Simulation summary

[LAK] parkerite-type Bi2Pd3Se2: density of states within about 0.4 eV of the Fermi level = 0.298 states/eV per atom
[hybrid DFT (HSE06)] Ga4BaO7 (Pmn21, #31): calculated band gap = 4.5 eV
[r2SCAN+rVV10] CrCaF6 (R-3, #148): energy of formation = -3.4 eV/atom
[PBE0] SnBa4Br10 (I4/m, #87): calculated smallest direct gap = 5.193 eV
[hybrid DFT (HSE06)] SnLi2GeSe4 (Cm, #8), at the lattice parameters of Li2SnGeS4: mean electron mass = 0.26 m_e
[SOGGA11-X] IrRbCs2O6 (Fm-3m, #225): volume = 19 Å³/atom
[DFT (PBEsol)] AgCl (R3m): lattice constant a = 4.177 Å, lattice constant c = 40.42 Å, density = 4.676 g/cm³, mean distance to the nearest neighbour = 2.544 Å; vs lab value: AgCl (rock salt, Fm-3m): density 5.57 g/cm³ (300 K, X-ray)
[DFT (PBEsol)] ZnLiKTe2 (I-4m2, #119): mean electron mass = 0.16 m_e
[RPA@r2SCAN] GaCu2Ca (R-3m, #166): energy of formation = -0.2 eV/atom
[rVV10] C22H14N2 (P21/c, #14), pressurized to 3 GPa: lowest optical phonon at the zone centre (negative if imaginary) = 52.17 cm⁻¹
[DFT (PBEsol)] Al2Pb2O5 (Immm, #71): energy of formation = -1.8 eV/atom
[DFT (PBEsol)] Sr3NiBi2O9 (P-3m1): energy of formation = -1.8 eV/atom